Computed values

MGGAC predicts that Cu5Pd4 (Immm, no. 71) has a near-Fermi-level density of states (DOS, window half-width ≈ 0.4 eV) of 0.511 states/eV per atom.
optB88-vdW predicts that Al4PtRu3 (R-3m, no. 166) has a near-Fermi-level density of states (DOS, window half-width ≈ 0.4 eV) of 0.411 states/eV per atom.
PBEsol gives Al_Co (site 2 of 5) in NiPd2Co5 (R3m, no. 160) (20% Al-doped) a near-Fermi-level density of states (DOS, window half-width ≈ 0.4 eV) of 1.087 states/eV per atom, a spin polarization near the Fermi level of -56.82 %, a M_tot per cell of 7.366 Bohr magnetons and a maximum spin magnetic moment on a single atom of 1.809 Bohr magnetons.
HSE06 gives Ga substituting for In in Mg2Ag3In (Cmmm) (25% Ga) a near-Fermi-level density of states (DOS, window half-width ≈ 0.4 eV) of 0.224 states/eV per atom.
r2SCAN gives V substituting for Zr in Zr2Ag3 (I4/mmm) (1 in 10) a near-Fermi-level density of states (DOS, window half-width ≈ 0.4 eV) of 0.498 states/eV per atom, a spin polarization near the Fermi level of 11.06 %, a M_tot per cell of 1.587 Bohr magnetons and a maximum spin magnetic moment on a single atom of 2.406 Bohr magnetons.
r2SCAN gives Nb_Zr in Rh4ZrMg2Ge (P4/mmm, no. 123) (1 out of 4) a near-Fermi-level density of states (DOS, window half-width ≈ 0.4 eV) of 0.319 states/eV per atom.
PBEsol gives Zn substituting for As in Cu3AsS4 (I-42m) (1 in 5) a near-Fermi-level density of states (DOS, window half-width ≈ 0.4 eV) of 0.396 states/eV per atom.
HISS gives Ga_Au (next to 10 Au and 2 Sn) in ζ′-SnAu5 (20% Ga-doped) a near-Fermi-level density of states (DOS, window half-width ≈ 0.4 eV) of 0.229 states/eV per atom.